C on Si's site near the interface of SiO2 on Si3N4, 1.8 Å into the amorphous SiO2 from interface 2, at a site bonded to 1 N + 3 O by HISS (remark: one site in one model; shallow levels aren't counted; includes a wider rearrangement of the stack; its depth differs with its charge) → stable charge with the Fermi level at the VBM of amorphous Si3N4 0.00 e, stable charge with the Fermi level at the CBM of amorphous Si3N4 -2 e